{"formula": "Au1 Ca2 Mg1", "sg": "P4/mmm, No. 123", "xc": "PET-OMAD-S (machine-learned potential)", "ΔH_f [eV/atom]": -0.37}
{"formula": "Sb3 Sc1 Se2 Te4", "sg": "R3m, No. 160", "xc": "r²SCAN+rVV10+SOC", "remark": "doubtful: it includes the strain energy of another functional's geometry", "ΔH_f [eV/atom]": -0.53}